First-principles data

| formula | case | functional | remark | log10 of the net rate per site in s⁻¹ at 150 °C, ignoring competing reactions | log10 of the net rate per site in s⁻¹ at 250 °C, ignoring competing reactions | log10 of the net rate per site in s⁻¹ at 350 °C, ignoring competing reactions |
|---|---|---|---|---|---|---|
| amorphous SiO2 with 4.1 OH per nm² | reaction [C2H3O2]* + Ru(PhEt)(Et-chd) → [C2H3O2]Ru(PhEt)* + Et-chd (Ru(PhEt)(Et-chd) = (1-ethyl-1,4-cyclohexadiene)(ethylbenzene)ruthenium) at a full inhibitor layer of acetic acid (bound by AcOH + OH* → C2H3O2* + H2O; 3.4 per nm²), 1.45 nm² cell, gas at 10 Pa | transition-state theory on optB88-vdW//r2SCAN+rVV10 | not checked against measurements; from a constrained structure, not a true saddle; one patch of a glass that a learned potential made; the products lie above the transition state; the slab has a lower form; with estimated vibrations | -19.1 | -14.7 | -12.3 |